Relaxed structures from a DFT study of these cases:
- bis(acetylacetonato)dioxomolybdenum adsorbed on a full inhibitor layer of acetic acid (bound by AcOH + OH* → C2H3O2* + H2O; 5.4 per nm²) on amorphous Al2O3 with 7.2 OH per nm²
- the reaction O-H* + MoO2(acac)2 → O-MoO2(acac)* + Hacac (MoO2(acac)2 = bis(acetylacetonato)dioxomolybdenum) at a full inhibitor layer of acetic acid (bound by AcOH + OH* → C2H3O2* + H2O; 5.4 per nm²) on amorphous Al2O3 with 7.2 OH per nm²
- the reaction [C2H3O2]* + MoO2(acac)2 → acac* + [C2H3O2]MoO2(acac)* (MoO2(acac)2 = bis(acetylacetonato)dioxomolybdenum) at a full inhibitor layer of acetic acid (bound by AcOH + OH* → C2H3O2* + H2O; 5.4 per nm²) on amorphous Al2O3 with 7.2 OH per nm²
- bis(acetylacetonato)dioxomolybdenum adsorbed on a full inhibitor layer of acetic acid (bound by AcOH + OH* → C2H3O2* + H2O; 5.4 per nm²), less one molecule per cell, on amorphous Al2O3 with 7.2 OH per nm²
- the reaction [C2H3O2]* + MoO2(acac)2 → acac* + [C2H3O2]MoO2(acac)* (MoO2(acac)2 = bis(acetylacetonato)dioxomolybdenum) at a full inhibitor layer of acetic acid (bound by AcOH + OH* → C2H3O2* + H2O; 5.4 per nm²), less one molecule per cell, on amorphous Al2O3 with 7.2 OH per nm²
- the reaction O-H* + MoO2(acac)2 → O-MoO2(acac)* + Hacac (MoO2(acac)2 = bis(acetylacetonato)dioxomolybdenum) at a full inhibitor layer of acetic acid (bound by AcOH + OH* → C2H3O2* + H2O; 5.4 per nm²), less one molecule per cell, on amorphous Al2O3 with 7.2 OH per nm²

They can include metastable forms and reference structures, such as a clean host or a free molecule. Learned potentials proposed many of the starting structures, and made any amorphous part.

A slab (Al36C22H40MoO73), relaxed in r2SCAN+rVV10 with the first 52 atoms held:
172
Lattice="10.3634 0 0 -0.0736 10.699 0 0 0 32.5" pbc="T T F"
H 0.559 4.656 6
H 9.607 0.713 6.199
H 5.632 10.403 6.731
O 0.467 5.129 6.829
O 9.748 10.666 6.761
H 9.216 6.821 7.071
O 5.081 10.394 7.52
H 5.85 3.325 7.611
H 1.074 0.032 7.696
O 8.667 6.339 7.703
O 9.895 2.857 7.856
O 7.309 9.059 7.923
O 7.394 1.112 8.008
O 5.21 2.731 8.013
O 2.407 3.369 8.13
Al 9.449 4.684 8.081
Al 1.776 5.05 8.104
O 2.843 6.349 8.106
Al 8.641 10.293 8.097
O 1.708 0.529 8.281
Al 1.059 2.227 8.485
Al 5.694 1.061 8.626
O 7.882 4.029 8.639
O 9.609 8.793 8.656
Al 8.473 2.212 8.85
Al 5.698 9.097 8.78
Al 8.071 7.672 8.858
O 3.776 9.044 9.201
Al 3.864 3.176 9.336
O 0.419 4.942 9.326
O 9.387 0.712 9.424
Al 3.141 7.388 9.432
O 4.031 1.361 9.509
O 6.329 7.542 9.528
Al 2.936 10.63 9.5
O 5.972 10.427 9.972
Al 6.879 4.149 10.114
O 0.801 2.328 10.245
O 5.134 4.168 10.174
Al 10.305 8.272 10.16
O 1.593 7.613 10.329
O 9.011 7.104 10.36
O 7.605 2.534 10.503
O 2.728 4.054 10.619
Al 0.226 0.58 10.739
O 4.096 6.629 10.674
Al 0.954 4.024 10.781
O 1.936 10.629 10.955
O 7.274 5.504 11.122
Al 5.875 6.843 11.183
O 9.971 9.604 11.252
Al 4.009 4.947 11.604
Al 5.894 10.15 11.625
Al 8.888 5.903 11.666
O 10.035 4.525 11.904
Al 8.071 1.898 12.087
Al 2.009 7.336 12.117
O 6.402 8.498 12.121
O 9.737 1.285 12.237
O 6.906 0.643 12.526
O 2.433 5.673 12.535
O 5.29 5.935 12.619
O 4.459 10.627 12.571
Al 2.577 10.479 12.687
O 0.357 7.519 12.783
O 4.413 3.651 12.913
Al 10.074 9.159 12.934
O 2.906 8.616 13.035
O 7.703 3.252 13.159
O 2.349 1.49 13.321
O 8.591 5.94 13.409
O 0.89 10.264 13.55
Al 0.448 1.279 13.72
Al 6.054 3.557 13.711
Al 9.479 4.321 13.778
Al 5.648 0.48 13.927
Al 6.947 8.606 13.85
O 8.719 8.59 13.93
Al 3.551 2.523 14.089
O 0.144 2.926 14.239
Al 2.132 5.375 14.253
Al 5.097 6.173 14.321
Al 9.686 6.967 14.431
O 5.328 2.083 14.484
O 0.435 5.533 14.582
O 5.492 7.877 14.586
Al 3.679 8.355 14.667
O 3.422 6.499 14.801
O 6.791 10.16 14.753
O 6.107 4.875 14.949
O 2.719 3.848 14.972
O 4.129 10.257 15.063
O 9.538 0.92 15.273
O 8.701 4.033 15.507
O 0.416 8.032 15.536
H 2.088 3.548 15.681
O 8.387 6.715 15.842
Al 8.108 10.66 15.824
O 3.294 1.403 15.893
Al 9.744 2.64 15.902
Al 7.515 5.174 16.015
O 2.483 8.578 16.018
C 3.778 0.289 16.091
C 1.449 7.853 16.222
H 8.267 7.528 16.371
O 0.93 3.025 16.762
O 7.198 1.064 16.88
O 8.401 9.244 16.888
H 0.691 6.121 17.237
H 2.475 6.288 17.214
O 5.572 6.623 17.22
C 1.524 6.819 17.293
H 4.599 9.616 17.467
C 3.923 10.469 17.471
O 8.819 2.428 17.554
C 7.714 1.866 17.736
O 6.884 4.894 17.673
H 0.803 0.677 17.851
C 1.536 2.706 17.887
C 5.856 5.666 17.941
H 2.972 10.162 17.908
H 4.4 0.585 18.073
C 8.599 9.297 18.205
O 2.428 3.407 18.345
H 1.532 7.332 18.257
H 9.589 7.43 18.46
C 1.088 1.449 18.565
H 7.843 7.338 18.616
H 5.909 2.352 18.736
H 4.369 4.478 18.849
O 8.671 10.34 18.822
C 8.715 7.948 18.855
C 6.945 2.118 18.984
C 5.043 5.291 19.14
H 1.875 1.084 19.216
H 0.201 1.649 19.17
H 5.733 8.306 19.237
O 1.16 9.275 19.353
H 4.432 6.132 19.465
H 6.968 1.19 19.557
H 7.388 2.929 19.553
H 5.68 4.933 19.95
H 8.82 8.064 19.93
H 1.501 4.458 20.056
C 5.832 8.675 20.262
H 6.665 9.371 20.325
H 10.211 4.883 20.457
O 3.506 8.561 20.608
C 4.533 9.287 20.676
H 3.055 2.603 20.825
O 1.186 7.023 20.766
C 0.838 4.72 20.889
H 6.036 7.804 20.89
Mo 1.381 9.013 21.02
H 5.51 0.486 21.103
C 4.506 10.638 21.09
C 3.431 0.617 21.434
O 2.254 0.079 21.513
C 1.314 5.983 21.518
H 0.806 3.893 21.595
C 3.456 2.085 21.705
O 10.243 9.297 21.751
H 4.467 2.445 21.887
H 2.811 2.319 22.552
C 1.861 6.006 22.791
O 2.208 8.334 22.914
H 1.948 5.07 23.323
C 2.298 7.184 23.426
C 2.893 7.12 24.801
H 3.849 7.644 24.802
H 3.03 6.099 25.151
H 2.237 7.653 25.493

A slab (Al36C22H40MoO73), relaxed in r2SCAN+rVV10 with the first 52 atoms held:
172
Lattice="10.3634 0 0 -0.0736 10.699 0 0 0 32.5" pbc="T T F"
H 0.559 4.656 6
H 9.607 0.713 6.199
H 5.632 10.403 6.731
O 0.467 5.129 6.829
O 9.748 10.666 6.761
H 9.216 6.821 7.071
O 5.081 10.394 7.52
H 5.85 3.325 7.611
H 1.074 0.032 7.696
O 8.667 6.339 7.703
O 9.895 2.857 7.856
O 7.309 9.059 7.923
O 7.394 1.112 8.008
O 5.21 2.731 8.013
O 2.407 3.369 8.13
Al 9.449 4.684 8.081
Al 1.776 5.05 8.104
O 2.843 6.349 8.106
Al 8.641 10.293 8.097
O 1.708 0.529 8.281
Al 1.059 2.227 8.485
Al 5.694 1.061 8.626
O 7.882 4.029 8.639
O 9.609 8.793 8.656
Al 8.473 2.212 8.85
Al 5.698 9.097 8.78
Al 8.071 7.672 8.858
O 3.776 9.044 9.201
Al 3.864 3.176 9.336
O 0.419 4.942 9.326
O 9.387 0.712 9.424
Al 3.141 7.388 9.432
O 4.031 1.361 9.509
O 6.329 7.542 9.528
Al 2.936 10.63 9.5
O 5.972 10.427 9.972
Al 6.879 4.149 10.114
O 0.801 2.328 10.245
O 5.134 4.168 10.174
Al 10.305 8.272 10.16
O 1.593 7.613 10.329
O 9.011 7.104 10.36
O 7.605 2.534 10.503
O 2.728 4.054 10.619
Al 0.226 0.58 10.739
O 4.096 6.629 10.674
Al 0.954 4.024 10.781
O 1.936 10.629 10.955
O 7.274 5.504 11.122
Al 5.875 6.843 11.183
O 9.971 9.604 11.252
Al 4.009 4.947 11.604
Al 5.893 10.15 11.625
Al 8.888 5.904 11.667
O 10.035 4.526 11.905
Al 8.07 1.898 12.089
Al 2.009 7.335 12.116
O 6.402 8.498 12.121
O 9.736 1.285 12.238
O 6.906 0.641 12.528
O 2.433 5.672 12.536
O 5.291 5.934 12.62
O 4.458 10.629 12.568
Al 2.577 10.478 12.687
O 0.355 7.519 12.781
O 4.412 3.651 12.913
Al 10.074 9.159 12.934
O 2.906 8.614 13.032
O 7.701 3.25 13.16
O 2.35 1.49 13.324
O 8.591 5.94 13.409
O 0.89 10.264 13.55
Al 0.448 1.278 13.722
Al 6.053 3.557 13.712
Al 9.484 4.325 13.78
Al 5.645 0.48 13.927
Al 6.947 8.608 13.852
O 8.718 8.591 13.929
Al 3.55 2.525 14.086
O 0.146 2.927 14.239
Al 2.133 5.375 14.255
Al 5.098 6.174 14.322
Al 9.684 6.969 14.43
O 5.324 2.083 14.486
O 0.435 5.534 14.582
O 5.493 7.877 14.586
Al 3.679 8.355 14.663
O 3.422 6.499 14.801
O 6.789 10.163 14.757
O 2.72 3.847 14.975
O 6.107 4.876 14.951
O 4.127 10.254 15.053
O 9.539 0.921 15.273
O 8.703 4.033 15.509
O 0.413 8.037 15.531
H 2.088 3.545 15.684
O 8.387 6.717 15.843
Al 8.108 10.662 15.826
O 3.294 1.39 15.906
Al 9.748 2.641 15.903
Al 7.515 5.174 16.016
O 2.48 8.582 16.012
C 3.782 0.277 16.091
C 1.446 7.858 16.217
H 8.266 7.53 16.372
O 0.937 3.021 16.762
O 7.205 1.068 16.89
O 8.397 9.243 16.889
H 0.681 6.134 17.238
H 2.467 6.29 17.21
O 5.571 6.628 17.223
C 1.519 6.827 17.29
H 4.586 9.564 17.439
C 3.947 10.445 17.463
O 8.83 2.43 17.558
C 7.725 1.869 17.743
O 6.881 4.896 17.674
H 0.827 0.658 17.82
C 1.54 2.693 17.888
C 5.853 5.67 17.943
H 2.997 10.181 17.931
H 4.481 0.542 18.049
C 8.599 9.296 18.205
H 1.53 7.344 18.253
O 2.422 3.396 18.36
C 1.1 1.423 18.547
H 9.573 7.422 18.47
H 7.823 7.345 18.611
H 5.917 2.304 18.767
H 4.354 4.494 18.846
O 8.687 10.339 18.82
C 8.699 7.947 18.857
C 6.967 2.122 18.999
C 5.04 5.294 19.143
H 1.889 1.055 19.195
H 0.209 1.607 19.15
H 5.704 8.368 19.228
O 1.191 9.268 19.371
H 7.388 2.965 19.537
H 4.442 6.14 19.48
H 7.047 1.211 19.595
H 5.676 4.92 19.945
H 8.796 8.064 19.933
H 1.345 4.431 20.009
H 10.049 4.919 20.301
C 5.804 8.718 20.261
H 6.63 9.424 20.328
O 1.163 6.98 20.713
O 3.498 8.539 20.692
C 4.498 9.305 20.688
H 2.881 2.582 20.839
C 0.636 4.708 20.797
H 6.023 7.838 20.869
H 5.417 0.553 20.999
Mo 1.363 8.965 21.036
C 4.435 10.671 21.044
C 3.354 0.615 21.438
H 0.517 3.875 21.487
C 1.12 5.941 21.477
O 2.204 0.033 21.583
C 3.342 2.085 21.701
O 10.206 9.221 21.737
H 4.349 2.48 21.825
H 2.738 2.306 22.581
C 1.515 5.938 22.806
O 2.112 8.214 22.935
H 1.459 5.006 23.35
C 2.027 7.072 23.465
C 2.524 6.956 24.874
H 3.599 7.152 24.884
H 2.334 5.975 25.304
H 2.052 7.728 25.483

A slab (Al36C12H26O67), relaxed in r2SCAN+rVV10 with the first 52 atoms held:
141
Lattice="10.3634 0 0 -0.0736 10.699 0 0 0 27.5" pbc="T T F"
H 0.559 4.656 6
H 9.607 0.713 6.199
H 5.632 10.403 6.731
O 0.467 5.129 6.829
O 9.748 10.666 6.761
H 9.216 6.821 7.071
O 5.081 10.394 7.52
H 5.85 3.325 7.611
H 1.074 0.032 7.696
O 8.667 6.339 7.703
O 9.895 2.857 7.856
O 7.309 9.059 7.923
O 7.394 1.112 8.008
O 5.21 2.731 8.013
O 2.407 3.369 8.13
Al 9.449 4.684 8.081
Al 1.776 5.05 8.104
O 2.843 6.349 8.106
Al 8.641 10.293 8.097
O 1.708 0.529 8.281
Al 1.059 2.227 8.485
Al 5.694 1.061 8.626
O 7.882 4.029 8.639
O 9.609 8.793 8.656
Al 8.473 2.212 8.85
Al 5.698 9.097 8.78
Al 8.071 7.672 8.858
O 3.776 9.044 9.201
Al 3.864 3.176 9.336
O 0.419 4.942 9.326
O 9.387 0.712 9.424
Al 3.141 7.388 9.432
O 4.031 1.361 9.509
O 6.329 7.542 9.528
Al 2.936 10.63 9.5
O 5.972 10.427 9.972
Al 6.879 4.149 10.114
O 0.801 2.328 10.245
O 5.134 4.168 10.174
Al 10.305 8.272 10.16
O 1.593 7.613 10.329
O 9.011 7.104 10.36
O 7.605 2.534 10.503
O 2.728 4.054 10.619
Al 0.226 0.58 10.739
O 4.096 6.629 10.674
Al 0.954 4.024 10.781
O 1.936 10.629 10.955
O 7.274 5.504 11.122
Al 5.875 6.843 11.183
O 9.971 9.604 11.252
Al 4.009 4.947 11.604
Al 5.891 10.151 11.624
Al 8.891 5.905 11.669
O 10.038 4.526 11.906
Al 8.073 1.896 12.085
Al 2.003 7.331 12.116
O 6.403 8.5 12.12
O 9.737 1.285 12.235
O 6.905 0.643 12.524
O 2.441 5.677 12.549
O 5.285 5.942 12.627
O 4.459 10.621 12.576
Al 2.575 10.475 12.685
O 0.339 7.504 12.756
O 4.427 3.641 12.895
Al 10.074 9.15 12.931
O 2.895 8.612 13.042
O 7.709 3.248 13.156
O 2.355 1.483 13.318
O 8.59 5.932 13.412
O 0.888 10.261 13.544
Al 0.451 1.277 13.717
Al 6.06 3.556 13.706
Al 9.481 4.312 13.78
Al 6.941 8.615 13.849
Al 5.65 0.482 13.927
O 8.714 8.586 13.935
Al 3.555 2.528 14.071
O 0.159 2.925 14.234
Al 2.135 5.385 14.271
Al 5.098 6.175 14.334
Al 9.686 6.957 14.427
O 5.33 2.084 14.486
O 0.437 5.537 14.597
O 5.491 7.884 14.589
Al 3.671 8.356 14.673
O 3.422 6.507 14.832
O 6.8 10.174 14.756
O 2.726 3.847 14.949
O 6.114 4.869 14.945
O 4.139 10.255 15.074
O 9.556 0.919 15.263
O 0.457 8.067 15.438
O 8.706 4.009 15.504
H 2.095 3.541 15.663
Al 8.146 10.637 15.81
O 3.295 1.403 15.896
Al 9.779 2.64 15.907
O 8.435 6.683 15.869
Al 7.521 5.155 16.018
C 3.784 0.294 16.095
O 2.498 8.588 16.062
H 8.226 7.51 16.345
C 1.387 7.997 16.27
O 0.973 3.031 16.74
O 8.353 9.18 16.85
O 7.302 0.97 16.993
O 5.729 6.585 17.17
C 1.24 7.224 17.538
H 4.384 9.506 17.504
C 3.958 10.505 17.484
O 8.892 2.414 17.57
H 2.065 6.51 17.617
H 0.292 6.692 17.561
O 6.955 4.825 17.697
C 7.832 1.8 17.813
H 4.728 0.516 17.936
C 1.583 3.059 17.914
C 5.988 5.67 17.958
O 2.446 3.886 18.148
C 8.727 9.278 18.117
H 3.03 10.538 18.055
H 1.315 7.91 18.386
H 0.838 1.098 18.455
H 8.582 7.167 18.529
O 9.331 10.241 18.551
C 1.173 2.022 18.921
H 6.105 2.36 18.893
H 4.402 4.749 18.992
H 7.208 8.124 19.037
C 8.299 8.121 18.977
C 7.121 2.022 19.104
C 5.218 5.444 19.218
H 0.323 2.408 19.488
H 7.061 1.07 19.636
H 1.995 1.848 19.614
H 4.771 6.377 19.558
H 7.635 2.765 19.705
H 5.847 5.007 19.992
H 8.729 8.212 19.971

A slab (Al36C12H26O67), relaxed in r2SCAN+rVV10 with the first 52 atoms held:
141
Lattice="10.3634 0 0 -0.0736 10.699 0 0 0 27.5" pbc="T T F"
H 0.559 4.656 6
H 9.607 0.713 6.199
H 5.632 10.403 6.731
O 0.467 5.129 6.829
O 9.748 10.666 6.761
H 9.216 6.821 7.071
O 5.081 10.394 7.52
H 5.85 3.325 7.611
H 1.074 0.032 7.696
O 8.667 6.339 7.703
O 9.895 2.857 7.856
O 7.309 9.059 7.923
O 7.394 1.112 8.008
O 5.21 2.731 8.013
O 2.407 3.369 8.13
Al 9.449 4.684 8.081
Al 1.776 5.05 8.104
O 2.843 6.349 8.106
Al 8.641 10.293 8.097
O 1.708 0.529 8.281
Al 1.059 2.227 8.485
Al 5.694 1.061 8.626
O 7.882 4.029 8.639
O 9.609 8.793 8.656
Al 8.473 2.212 8.85
Al 5.698 9.097 8.78
Al 8.071 7.672 8.858
O 3.776 9.044 9.201
Al 3.864 3.176 9.336
O 0.419 4.942 9.326
O 9.387 0.712 9.424
Al 3.141 7.388 9.432
O 4.031 1.361 9.509
O 6.329 7.542 9.528
Al 2.936 10.63 9.5
O 5.972 10.427 9.972
Al 6.879 4.149 10.114
O 0.801 2.328 10.245
O 5.134 4.168 10.174
Al 10.305 8.272 10.16
O 1.593 7.613 10.329
O 9.011 7.104 10.36
O 7.605 2.534 10.503
O 2.728 4.054 10.619
Al 0.226 0.58 10.739
O 4.096 6.629 10.674
Al 0.954 4.024 10.781
O 1.936 10.629 10.955
O 7.274 5.504 11.122
Al 5.875 6.843 11.183
O 9.971 9.604 11.252
Al 4.009 4.947 11.604
Al 5.891 10.151 11.624
Al 8.891 5.905 11.669
O 10.038 4.526 11.906
Al 8.073 1.896 12.085
Al 2.003 7.331 12.116
O 6.403 8.5 12.12
O 9.737 1.285 12.235
O 6.905 0.643 12.524
O 2.441 5.676 12.549
O 5.285 5.942 12.627
O 4.459 10.621 12.576
Al 2.575 10.475 12.685
O 0.339 7.504 12.756
O 4.428 3.641 12.895
Al 10.074 9.149 12.931
O 2.895 8.612 13.042
O 7.709 3.249 13.156
O 2.355 1.483 13.319
O 8.59 5.931 13.412
O 0.888 10.261 13.543
Al 0.451 1.276 13.717
Al 6.06 3.556 13.706
Al 9.481 4.312 13.78
Al 6.94 8.615 13.849
Al 5.65 0.483 13.926
O 8.713 8.586 13.935
Al 3.555 2.528 14.071
O 0.159 2.925 14.234
Al 2.135 5.385 14.271
Al 5.098 6.175 14.334
Al 9.685 6.957 14.428
O 5.331 2.084 14.486
O 0.437 5.537 14.597
O 5.491 7.884 14.589
Al 3.671 8.356 14.673
O 3.422 6.507 14.832
O 6.8 10.174 14.757
O 2.726 3.847 14.949
O 6.114 4.869 14.945
O 4.138 10.255 15.074
O 9.556 0.919 15.262
O 0.456 8.067 15.439
O 8.706 4.009 15.504
H 2.094 3.542 15.663
Al 8.146 10.637 15.81
O 3.296 1.404 15.897
Al 9.78 2.64 15.907
O 8.434 6.682 15.869
Al 7.52 5.154 16.018
C 3.784 0.294 16.095
O 2.498 8.587 16.061
H 8.225 7.51 16.345
C 1.388 7.995 16.269
O 0.973 3.031 16.738
O 8.352 9.18 16.849
O 7.304 0.97 16.994
O 5.73 6.584 17.172
C 1.244 7.217 17.534
H 4.388 9.507 17.503
C 3.957 10.504 17.484
O 8.895 2.414 17.57
H 2.066 6.5 17.606
H 0.294 6.688 17.559
O 6.955 4.823 17.697
C 7.835 1.8 17.814
H 4.722 0.517 17.94
C 1.584 3.058 17.912
C 5.988 5.669 17.959
O 2.443 3.888 18.149
C 8.731 9.276 18.115
H 3.027 10.53 18.052
H 0.842 1.093 18.445
H 1.326 7.898 18.385
H 8.583 7.165 18.525
O 9.337 10.24 18.546
C 1.181 2.014 18.915
H 6.11 2.356 18.899
H 4.405 4.745 18.994
H 7.216 8.126 19.046
C 8.307 8.119 18.977
C 7.127 2.02 19.107
C 5.219 5.442 19.219
H 0.336 2.397 19.492
H 7.07 1.068 19.639
H 2.008 1.835 19.6
H 4.77 6.374 19.558
H 7.641 2.763 19.707
H 5.849 5.007 19.994
H 8.745 8.208 19.967

A slab (Al36C22H40MoO73), relaxed in r2SCAN+rVV10 with the first 52 atoms held:
172
Lattice="10.3634 0 0 -0.0736 10.699 0 0 0 32.5" pbc="T T F"
H 0.559 4.656 6
H 9.607 0.713 6.199
H 5.632 10.403 6.731
O 0.467 5.129 6.829
O 9.748 10.666 6.761
H 9.216 6.821 7.071
O 5.081 10.394 7.52
H 5.85 3.325 7.611
H 1.074 0.032 7.696
O 8.667 6.339 7.703
O 9.895 2.857 7.856
O 7.309 9.059 7.923
O 7.394 1.112 8.008
O 5.21 2.731 8.013
O 2.407 3.369 8.13
Al 9.449 4.684 8.081
Al 1.776 5.05 8.104
O 2.843 6.349 8.106
Al 8.641 10.293 8.097
O 1.708 0.529 8.281
Al 1.059 2.227 8.485
Al 5.694 1.061 8.626
O 7.882 4.029 8.639
O 9.609 8.793 8.656
Al 8.473 2.212 8.85
Al 5.698 9.097 8.78
Al 8.071 7.672 8.858
O 3.776 9.044 9.201
Al 3.864 3.176 9.336
O 0.419 4.942 9.326
O 9.387 0.712 9.424
Al 3.141 7.388 9.432
O 4.031 1.361 9.509
O 6.329 7.542 9.528
Al 2.936 10.63 9.5
O 5.972 10.427 9.972
Al 6.879 4.149 10.114
O 0.801 2.328 10.245
O 5.134 4.168 10.174
Al 10.305 8.272 10.16
O 1.593 7.613 10.329
O 9.011 7.104 10.36
O 7.605 2.534 10.503
O 2.728 4.054 10.619
Al 0.226 0.58 10.739
O 4.096 6.629 10.674
Al 0.954 4.024 10.781
O 1.936 10.629 10.955
O 7.274 5.504 11.122
Al 5.875 6.843 11.183
O 9.971 9.604 11.252
Al 4.009 4.947 11.604
Al 5.893 10.167 11.631
Al 8.876 5.887 11.655
O 10.013 4.532 11.901
Al 8.081 1.906 12.096
Al 2.118 7.369 12.112
O 6.414 8.506 12.101
O 9.74 1.286 12.239
O 6.929 0.638 12.545
O 2.454 5.68 12.521
O 5.309 5.883 12.593
O 4.473 10.659 12.589
Al 2.587 10.467 12.709
O 0.451 7.588 12.775
O 4.4 3.604 12.885
Al 10.088 9.215 12.925
O 2.992 8.617 13.063
O 7.709 3.274 13.176
O 2.311 1.508 13.278
O 8.588 5.997 13.438
O 0.892 10.281 13.581
Al 0.428 1.309 13.744
Al 6.022 3.512 13.685
Al 9.372 4.333 13.845
Al 6.984 8.588 13.824
O 8.757 8.555 13.9
Al 5.672 0.445 13.96
Al 3.541 2.483 14.079
Al 2.152 5.34 14.229
Al 9.873 6.983 14.206
O 0.06 2.96 14.272
Al 5.115 6.121 14.287
O 5.338 2.05 14.49
O 0.444 5.499 14.507
O 5.583 7.793 14.532
O 3.448 6.451 14.792
Al 3.753 8.296 14.826
O 6.831 10.128 14.778
O 2.7 3.812 14.936
O 6.003 4.771 14.959
O 4.152 10.209 15.104
O 9.517 0.956 15.234
H 2.14 3.54 15.706
O 8.575 4.086 15.656
O 0.175 7.748 15.697
O 2.18 8.613 15.699
O 3.225 1.384 15.76
Al 8.223 10.543 15.811
Al 9.713 2.686 15.942
C 3.684 0.281 16.047
C 1.334 7.816 16.192
Al 7.054 4.627 16.385
O 8.635 9.086 16.726
O 0.856 3.229 16.802
O 4.532 7.813 16.821
H 2.571 6.368 17.081
O 7.543 0.696 17.228
O 6.711 6.137 17.281
C 1.686 6.95 17.344
C 3.685 10.506 17.44
O 4.267 3.494 17.466
O 9.078 2.235 17.649
O 6.51 3.415 17.556
H 0.878 6.283 17.622
H 3.095 9.603 17.56
C 9.474 9.09 17.722
H 4.72 10.234 17.656
O -0.058 9.98 17.904
C 8.284 1.351 18.032
C 5.301 3.119 17.984
H 3.409 0.573 18.115
C 0.953 3.346 18.119
Mo 5.575 7.34 18.114
H 8.933 7.059 18.244
H 1.981 7.576 18.188
H 1.077 1.217 18.387
O 6.547 8.697 18.391
H 2.563 2.144 18.597
O 0.679 4.37 18.72
C 9.339 7.96 18.7
C 1.493 2.131 18.808
H 5.729 1.254 18.916
O 4.366 5.932 19.027
C 5.329 2.226 19.202
H 10.286 7.761 19.196
H 8.625 8.305 19.448
C 8.272 1.023 19.49
O 4.315 8.54 19.477
H 4.337 2.089 19.619
H 7.511 0.284 19.723
H 9.26 0.614 19.713
H 3.083 3.862 19.768
H 1.329 2.18 19.885
H 7.335 5.117 19.883
H 5.993 2.649 19.956
H 1.843 9.702 19.99
H 8.143 1.938 20.066
C 3.624 5.873 20.071
O 6.617 6.522 20.099
O 8.043 4.463 20.178
C 3.382 8.283 20.287
C 3.361 4.506 20.596
C 3.071 6.981 20.699
H 0.203 4.209 20.817
H 6.637 9.006 20.775
C 2.576 9.453 20.769
H 3.218 10.324 20.901
H 4.29 4.119 21.025
C 7.26 7.004 21.077
C 8.692 5.037 21.161
H 2.585 4.505 21.358
H 2.346 6.826 21.485
C 6.859 8.34 21.61
C 9.853 4.263 21.65
C 8.323 6.273 21.657
H 2.034 9.23 21.687
H 9.552 3.239 21.884
H 5.929 8.217 22.174
H 7.616 8.768 22.264
H 10.309 4.725 22.522
H 8.882 6.699 22.477
